Computed values

Al4P2AsSb(010) surface (#8), film 6.1 angstroms in thickness by PBE+D4 -> computed band gap 0.18 eV
Al2Ni(001) surface (#71), film 4.0 angstroms in thickness by DFT-LDA -> computed band gap 0.00 eV
SiGeO4 (P21) by HSE06@PBE -> computed band gap 6.49 eV
Mg4I7Br (#156) by PBE+D3(BJ) -> computed band gap 3.49 eV
NbAlN2Br2 (#6) by HSE -> computed band gap 2.00 eV
GeSi5(11-20) surface (#156), H-terminated 5.9 Å slab by HSEsol -> computed band gap 2.10 eV
Ta2ZrC3 (#71) by optB86b-vdW -> computed band gap 0.00 eV
Zn2Li2AsP (#115) by RPBE -> computed band gap 0.90 eV
SnSi5(100) surface (#119), H-terminated 7.9 Å slab by DFT-LDA -> computed band gap 0.78 eV
alpha-Nb2C(100) surface (#62), film 16.3 angstroms in thickness by optB88-vdW -> computed band gap 0.00 eV [observed: bulk NbC0.5 (alloy, orthorhombic): band gap 0 eV (a metal, no gap)]
YRh2Ge2 (I4/mmm), (100) surface, 4.1 Å film by GGA-PBEsol -> computed band gap 0.00 eV
PbSnI4, sheet by HSEsol -> computed band gap 2.72 eV